Simulation summary

crystal; symmetry; case; theory; remark; distance from the K atom to its nearest neighbour, Se (charge +1) [Å]; distance from the K atom to its nearest neighbour, Se (charge -1) [Å]
orthorhombic GeAsSe; Pnna, no. 52; K_i defect; DD-RSH-CAM; this charge state isn't settled; 2.92; 2.93